{"compound": "Cl3OW", "space_group": "P42/mnm, No. 136", "method": "HSE06", "theoretical smallest valence-to-conduction band separation at the same k-point [eV]": 0.95}
{"compound": "GaSb3Se6", "space_group": "Cmc21", "method": "HSE06", "theoretical smallest valence-to-conduction band separation at the same k-point [eV]": 1.53, "theoretical E_g^SOC [eV]": 1.36, "theoretical E_g^dir (with SOC) [eV]": 1.46}
{"compound": "C12H9ClMnN8", "space_group": "P-1", "method": "HSE06", "theoretical smallest valence-to-conduction band separation at the same k-point [eV]": 1.83}
{"compound": "Br8CsH2Tc", "space_group": "P-1, No. 2", "method": "r2SCAN+rVV10", "theoretical smallest valence-to-conduction band separation at the same k-point [eV]": 0.17}